[PBEsol] open-framework Si (Si24) (Cmcm), -0.8% uniaxial strain along [001]: conduction-band effective mass = 0.27 m_e; vs observed: unstrained Si (phase not stated): electron mass = 0.19 m_e (lowest value of the anisotropic mass)
[r²SCAN] Sc2YAlN4 (P4mm): conduction-band effective mass = 0.27 m_e
[PBEsol] Cs2Ca2PAs (I-4m2): conduction-band effective mass = 0.51 m_e
[PBEsol] BiAlO3 (R3c), in the BiFeO3 lattice (remark: doubtful): conduction-band effective mass = 0.42 m_e